Crystal	Space group	System	Method	Remark	Surface energy [J/m2]
intermetallic LaY	R-3m	(10-10) facet, slab thickness = 5.3 Å	PBE	-	0.94
CuZr2	I4/mmm	(001) surface, 16.6 Å film	LDA	doubtful: it includes the strain energy of another functional's geometry	2.41